Calculated properties

the gas-phase protolysis ReF6 + CH3CH(CH3)OH → Re(CH3CH(CH3)O)F5 + HF by ωB97X-D3(BJ) -> ΔS_rxn at 298 K and 1 bar -23.1 J/(mol K), ΣZPE(products) − ΣZPE(reactants) -2.7 kJ/mol
gas-phase ligand-exchange reaction RuH(O)F3 + AlH3 → RuH2(O)F2 + AlH2F by ωB97X-D3(BJ) (remark: a species has a lower, rearranged form) -> ΔS_rxn at 298 K and 1 bar 16.8 J/(mol K), ΣZPE(products) − ΣZPE(reactants) 4.5 kJ/mol
homogeneous gas reaction SiH(CH3)3 + CF3 → SiH(CH2)(CH3)2 + CHF3 (abstraction route) by ωB97X-D3(BJ) -> ΔS_rxn at 298 K and 1 bar 13.4 J/(mol K), ΣZPE(products) − ΣZPE(reactants) -1.7 kJ/mol
the gas-phase abstraction VCl4 + H → VCl3 + HCl by ωB97X-D3(BJ) -> ΔS_rxn at 298 K and 1 bar 52.5 J/(mol K)
gas-phase ligand-exchange reaction TaH3I2 + SiH4 → TaH4I + SiH3I by ωB97X-D3(BJ) -> ΔS_rxn at 298 K and 1 bar 13.0 J/(mol K), ΣZPE(products) − ΣZPE(reactants) -3.8 kJ/mol
gas-phase ligand-exchange reaction MoOCl3 + SiH2Cl2 → MoH(O)Cl2 + SiHCl3 by ωB97X-D3(BJ) -> ΔS_rxn at 298 K and 1 bar -6.1 J/(mol K), ΣZPE(products) − ΣZPE(reactants) -1.2 kJ/mol
insertion channel of the gas-phase SiF2 + YCl3 reaction leading to Y(SiClF2)Cl2 by ωB97X-D3(BJ) (remark: the bond is only partly broken in the product) -> ΔS_rxn at 298 K and 1 bar -154.7 J/(mol K), ΣZPE(products) − ΣZPE(reactants) 5.8 kJ/mol
gas-phase reaction Ru(cyclo[CHCHCHCHN])(EtCp) + Si(OH)3(Si(OH)3) → Ru(Si(OH)3)(EtCp) + Si(OH)3(cyclo[NCHCHCHCH]), second reactant: a molecular model of an oxygen vacancy, which is an Si-Si bond; surface modeled: silica by ωB97X-D3(BJ) (remark: the new group bends back onto the metal, which a surface may not allow) -> ΔS_rxn at 298 K and 1 bar 14.1 J/(mol K), ΣZPE(products) − ΣZPE(reactants) -1.3 kJ/mol
gas-phase ligand-exchange reaction MoH2Cl2 + SiH4 → MoH3Cl + SiH3Cl by ωB97X-D3(BJ) -> ΔS_rxn at 298 K and 1 bar 5.9 J/(mol K), ΣZPE(products) − ΣZPE(reactants) 0.1 kJ/mol
gas-phase reaction WCl4I + HI → WCl3I2 + HCl by ωB97X-D3(BJ) -> ΔS_rxn at 298 K and 1 bar -4.0 J/(mol K), ΣZPE(products) − ΣZPE(reactants) 2.0 kJ/mol
gas-phase reaction TiHCl3 + H2 → TiH2Cl2 + HCl by ωB97X-D3(BJ) -> ΔS_rxn at 298 K and 1 bar 29.5 J/(mol K), ΣZPE(products) − ΣZPE(reactants) 2.4 kJ/mol
the gas-phase protolysis Al(OH)2F + H2O → Al(OH)3 + HF by ωB97X-D3(BJ) -> ΔS_rxn at 298 K and 1 bar -17.4 J/(mol K), ΣZPE(products) − ΣZPE(reactants) -2.0 kJ/mol
gas-phase reaction between CoH(PF3)4 and atomic H yielding Co(PF3)4 and H2 by abstraction by ωB97X-D3(BJ) -> ΔS_rxn at 298 K and 1 bar 38.4 J/(mol K), ΣZPE(products) − ΣZPE(reactants) 2.3 kJ/mol
the gas-phase abstraction IrCl(CO)3 + CH3 → Ir(CO)3 + CH3Cl by ωB97X-D3(BJ) -> ΔS_rxn at 298 K and 1 bar 13.4 J/(mol K), ΣZPE(products) − ΣZPE(reactants) 14.8 kJ/mol
gas-phase oxidative addition Cu(hfac) + NH3 → CuH(hfac)(NH2), hfac: hexafluoroacetylacetonate by ωB97X-D3(BJ) (remark: a species has a lower, rearranged form; a species is a high-lying triplet, not what would really form) -> ΔS_rxn at 298 K and 1 bar -124.3 J/(mol K), ΣZPE(products) − ΣZPE(reactants) -10.7 kJ/mol
gas-phase protolysis TiH2CpCl + H2 → TiH3Cp + HCl by ωB97X-D3(BJ) -> ΔS_rxn at 298 K and 1 bar 33.2 J/(mol K), ΣZPE(products) − ΣZPE(reactants) 1.0 kJ/mol
gas-phase ligand-exchange reaction ReF6 + SiH2Cl2 → ReClF5 + SiH2ClF by ωB97X-D3(BJ) -> ΔS_rxn at 298 K and 1 bar 13.7 J/(mol K), ΣZPE(products) − ΣZPE(reactants) 2.1 kJ/mol
gas-phase ligand-exchange reaction SiHBr3 + BH3 → SiH2Br2 + BH2Br by ωB97X-D3(BJ) -> ΔS_rxn at 298 K and 1 bar 19.9 J/(mol K), ΣZPE(products) − ΣZPE(reactants) 3.7 kJ/mol
gas-phase abstraction Cu(N,N'-diisopropylacetamidinate) + OH → Cu(CH3CH(CH2)NC(CH3)NCH(CH3)CH3) + H2O, iPr-amd: N,N'-diisopropylacetamidinate by ωB97X-D3(BJ) -> ΔS_rxn at 298 K and 1 bar 0.2 J/(mol K)
gas-phase reaction LaCp2I → LaCp2 + I by PBE0-D3(BJ) (remark: not checked against measurements) -> entropy of reaction at 298 K and 1 bar 131 J/(mol K)
the gas-phase protolysis AlCl3 + PH3 → Al(PH2)Cl2 + HCl by ωB97X-D3(BJ) -> ΔS_rxn at 298 K and 1 bar 13.1 J/(mol K), ΣZPE(products) − ΣZPE(reactants) -3.5 kJ/mol
gas-phase reaction B(CH3)(OCH3)2 + CH3OH → B(OCH3)3 + CH4 by ωB97X-D3(BJ) -> ΔS_rxn at 298 K and 1 bar -36.9 J/(mol K), ΣZPE(products) − ΣZPE(reactants) -0.7 kJ/mol
the gas-phase abstraction Hf(CH3O)4 + NH2 → Hf(CH3O)3(HCHO) + NH3 by ωB97X-D3(BJ) -> ΔS_rxn at 298 K and 1 bar 35.2 J/(mol K), ΣZPE(products) − ΣZPE(reactants) 1.5 kJ/mol
gas-phase oxidative addition RhCp + HF → RhHCpF by ωB97X-D3(BJ) -> ΔS_rxn at 298 K and 1 bar -128.5 J/(mol K), ΣZPE(products) − ΣZPE(reactants) 5.5 kJ/mol
the gas-phase protolysis Ir(EtCp)(CO)2 + HCl → IrCl(CO)2 + EtCpH, EtCpH: 1-ethylcyclopentadiene by ωB97X-D3(BJ) -> ΔS_rxn at 298 K and 1 bar 46.3 J/(mol K), ΣZPE(products) − ΣZPE(reactants) 7.7 kJ/mol
gas-phase reaction between Si(CH3)4 and atomic Br yielding Si(CH2)(CH3)3 and HBr by abstraction by ωB97X-D3(BJ) -> ΔS_rxn at 298 K and 1 bar 56.4 J/(mol K), ΣZPE(products) − ΣZPE(reactants) -20.2 kJ/mol
gas-phase reaction CpTa(CO)4 + HCOOH → Ta(HCOO)(CO)4 + C5H6 by ωB97X-D3(BJ) -> ΔS_rxn at 298 K and 1 bar 2.1 J/(mol K), ΣZPE(products) − ΣZPE(reactants) -4.3 kJ/mol
the gas-phase ligand exchange Ta(N(CH3)2)5 + Al(CH3)3 → Ta(N(CH3)2)4(CH3) + Al(N(CH3)2)(CH3)2 by ωB97X-D3(BJ) -> ΔS_rxn at 298 K and 1 bar 14.9 J/(mol K), ΣZPE(products) − ΣZPE(reactants) 2.2 kJ/mol
gas-phase ligand-exchange reaction InF3 + GeH4 → InHF2 + GeH3F by ωB97X-D3(BJ) -> ΔS_rxn at 298 K and 1 bar 17.6 J/(mol K), ΣZPE(products) − ΣZPE(reactants) 0.0 kJ/mol
gas-phase reaction WO2ClI + HI → WO2I2 + HCl by ωB97X-D3(BJ) -> ΔS_rxn at 298 K and 1 bar -8.7 J/(mol K), ΣZPE(products) − ΣZPE(reactants) 1.9 kJ/mol
gas-phase exchange AlHF2 + AlH3 = 2 AlH2F by ωB97X-D3(BJ) -> ΔS_rxn at 298 K and 1 bar 10.1 J/(mol K), ΣZPE(products) − ΣZPE(reactants) 1.2 kJ/mol
the gas-phase abstraction Al(CH3CH(CH3)O)(CH3)2 + Cl → Al(CH3C(CH3)O)(CH3)2 + HCl by ωB97X-D3(BJ) -> ΔS_rxn at 298 K and 1 bar 27.7 J/(mol K), ΣZPE(products) − ΣZPE(reactants) -18.8 kJ/mol